Sc3Cu4Si4 [Immm] by DFT (PBEsol) => shear modulus of elasticity 89 GPa, E 217 GPa
Pr4GeSbTe2 [P2/m] by r²SCAN+rVV10 => shear modulus of elasticity 37 GPa, E 92 GPa
Te2BrCl [C2/m] by r²SCAN+rVV10 => shear modulus of elasticity 9 GPa, E 24 GPa
AgScSe2 [P3m1] by DFT (r2SCAN) => shear modulus of elasticity 17 GPa, E 46 GPa
ZnBe2S3 [Fdd2] by DFT (r2SCAN) => shear modulus of elasticity 55 GPa, E 138 GPa
Co3B [I-4] by DFT (r2SCAN) => shear modulus of elasticity 105 GPa, E 275 GPa [lab value: Co3B (amorphous): Young's modulus 176.5 GPa (293 K)]
ZnAl2GeN4 [Pmn21] by DFT (r2SCAN) => shear modulus of elasticity 117 GPa, E 294 GPa
Sr6HfSe8 [Fm-3m] by DFT (r2SCAN) => shear modulus of elasticity 27 GPa, E 66 GPa
Sc3TiPd4 [P4/mmm] by DFT (r2SCAN) => shear modulus of elasticity 38 GPa, E 103 GPa
KSc3Se4 [R-3m] by DFT (r2SCAN) => shear modulus of elasticity 34 GPa, E 85 GPa
Ti8C3N4 [C2/m] by DFT (r2SCAN) => shear modulus of elasticity 181 GPa, E 438 GPa
Sn2Te3 [R-3m] by DFT (r2SCAN) => shear modulus of elasticity 6 GPa, E 17 GPa
Y4CdS2 [Cmcm] by DFT (r2SCAN) => shear modulus of elasticity 36 GPa, E 92 GPa
GdB [Cmcm] by DFT (r2SCAN) => shear modulus of elasticity 39 GPa, E 96 GPa
Ga6As [R-3m] by DFT (r2SCAN) => shear modulus of elasticity 36 GPa, E 88 GPa
MgZrBi [P4/nmm] by r²SCAN+rVV10 => shear modulus of elasticity 23 GPa, E 64 GPa
LaGa2H2 [P-3m1] by DFT (r2SCAN) => shear modulus of elasticity 66 GPa, E 153 GPa
CaCu2O3 [Pmmn] by r²SCAN+U => shear modulus of elasticity 34 GPa, E 86 GPa
IrCu [P4/nmm] by DFT (r2SCAN) => shear modulus of elasticity 112 GPa, E 290 GPa
orthorhombic YInO3 by DFT (r2SCAN) => shear modulus of elasticity 63 GPa, E 169 GPa
SrPd5As3 [Cmcm] by DFT (r2SCAN) => shear modulus of elasticity 34 GPa, E 92 GPa
Zn4SeS3 [Pmn2_1] by r²SCAN+rVV10 => shear modulus of elasticity 33 GPa, E 87 GPa
Al2SnTe [I-42d] by r²SCAN+rVV10 => shear modulus of elasticity 26 GPa, E 66 GPa
Al23B50 [P-1] by DFT (r2SCAN) => shear modulus of elasticity 125 GPa, E 308 GPa
K2CdIn7 [P-4m2] by DFT (r2SCAN) => shear modulus of elasticity 16 GPa, E 41 GPa
Sc3TaN4 [Pm-3m] by DFT (r2SCAN) => shear modulus of elasticity 191 GPa, E 457 GPa
NiAs-type VP [P63/mmc] by DFT (r2SCAN) => shear modulus of elasticity 111 GPa, E 255 GPa
ScIn2Te4 [R-3m] by r²SCAN+rVV10 => shear modulus of elasticity 8 GPa, E 23 GPa
Pd2AsTe [P-6m2] by DFT (r2SCAN) => shear modulus of elasticity 20 GPa, E 57 GPa
HfZrS6 [Pm] by r²SCAN+D4 => shear modulus of elasticity 25 GPa, E 62 GPa
Ho3Tm2S6 [C2/m] by DFT (r2SCAN) => shear modulus of elasticity 54 GPa, E 134 GPa
α-quartz-type BeF2 by r²SCAN+U => shear modulus of elasticity 25 GPa, E 56 GPa